DFT results

## Y₂SiO₄(CO₃) (No. 2), neutral Y vacancy (VY), Y-rich chemical potentials, position 2i, (x, y, z) = (0.24, 0.33, 0.31)
r2SCAN meta-GGA results
formation energy of the unrelaxed defect: 16.79 eV
ΔM_net: 1 μ_B